- clean (111) facet of Cu, reaction Hf(MeCp)2Me2 → C14H19Hf* + H* (by C-H scission; Hf(MeCp)2Me2 = dimethylbis(methylcyclopentadienyl)hafnium) at a full inhibitor layer of butanethiol (bound by BuSH → C4H9S* + ½ H2; 6.1 per nm²), less one molecule per cell,, lateral cell area 1.48 nm², under 10 Pa of gas: transition-state theory on optB88-vdW//r2SCAN+rVV10 (remark: not checked against measurements; a product has no bond to the surface, and might desorb; an unconfirmed saddle; with estimated vibrations) log10 of the back-reaction rate constant in s⁻¹ at 250 °C 0.5
- amorphous HfO2 with 6.7 OH per nm², reaction Hf(NEtMe)4 → HfC12H32N4(H)* (in which the surface's O-H bond parts, with what it took from the surface in brackets; Hf(NEtMe)4 = tetrakis(ethylmethylamido)hafnium) at a full inhibitor layer of butylphosphonic acid (bound by BuPO3H2 + OH* → PC4H10O3* + H2O; 3.3 per nm²), less one molecule per cell,, 1.19 nm² cell, gas at 10 Pa: transition-state theory on HSE06-D3(BJ)//r2SCAN+rVV10 (remark: not checked against measurements; from a constrained structure, not a true saddle; one patch of a glass that a learned potential made; with estimated vibrations) log10 of the back-reaction rate constant in s⁻¹ at 250 °C 6.8